Simulation summary

Task: estimate the r²SCAN+rVV10 result for orthorhombic Br in No. 63.
Answer: net magnetization 0.00 μ_B/atom

Task: estimate the diffusion Monte Carlo on cohesion (with LDA's fixed nodes) result for orthorhombic SeOF₂ in No. 40.
Answer: atomisation energy per atom calculated with diffusion QMC 3.13 eV per atom